First-principles data

DFT (LDA) gives a 2D sheet of vulcanite copper monotelluride (2-layer stack) a near-Fermi-level density of states (DOS, window half-width ≈ 0.2 eV) of 0.371 states/eV per atom. Experimentally, Ge (Fd-3m) has a = 5.658 Å (diamond, 298 K) and a density of 5.36 g/cm³ (298 K). DFT (PBE) predicts that Ge (germanium) has a lattice parameter along the a axis of 5.761 Å, a density of 5.046 g cm⁻³, a nearest-neighbor distance averaged over all atoms of 2.495 Å and a d_min (non-H atoms only) of 2.495 Å. AM05 predicts that Cd4SSeTe2 (R3m) has a calculated gap between the highest occupied and lowest unoccupied levels of 0.137 eV. r²SCAN+D4 predicts that a 2D sheet of Bi3SbS2TeSe3 (Cm) (2-layer stack) (remark: doubtful) has an electron affinity of 5.5 eV. MACE-MPA-0 (machine-learned potential) predicts that LuBiV2O8 (I-4) has a compression modulus of 140 GPa. MEAM (force field) predicts that the (001) surface of Co3Ni2 (C2/m) (7.7 Å film) has a γ_surf of 2.1 J m-2. DFT (r2SCAN) gives substitutional As on the Te site in a sheet of Sc4SSe3Te2 (1 out of 4) (remark: doubtful) a work function φ of 5.9 eV. DFT (PBE) predicts that substitutional Se on the Sb site (next to 1 Cd and 3 Sn) in CdSnSb2 (R3m) (1 out of 14) has a near-Fermi-level density of states (DOS, window half-width ≈ 0.4 eV) of 0.311 states/eV per atom. DFT (PBEsol) predicts that HfTa2Nb2C5 (010) (Imm2) (9.0 Å thick film) has a γ_surf of 1.8 J m-2. Experimentally, bulk As2Se3 (phase not stated) has a smallest direct gap of 2.2 eV (single crystal, optical absorption and photoconduction). revPBE+D3(BJ) gives a 2D sheet of As2Se3 (arsenic triselenide) (C2/m) (thickness 1 layer) a calculated smallest direct gap of 0.933 eV. DFT (LDA) gives BaMg2 (10-10) (P63/mmc) (16.8 Å thick film) a γ_surf of 0.6 J m-2. DFT (r2SCAN) gives substitutional Fe on the Ru site (8-fold site) in Hf3Ru2 (P-3) (1 out of 12) a substitution energy E_sub of 0.4 eV. DFT (PBE) gives MgS2 (11-20) (R-3m) (21.9 Å thick film) a calculated bandgap energy of 1.0 eV. RPBE predicts that MnFe2Co (P4mm) (remark: doubtful: it includes the strain energy of another functional's geometry) has an enthalpy of formation of 0.0 eV/atom. DFT (PBE) gives a neutral vacancy on the N sublattice in GdInN2 (R-3m) (28-site supercell) (remark: doubtful) a total magnetic moment per cell of 48.44 μB and a maximum spin magnetic moment on a single atom of 6.741 μB. DFT (LDA) gives Sn2SiGeO8 (Immm) a cell volume per atom of 10 Å³ per atom.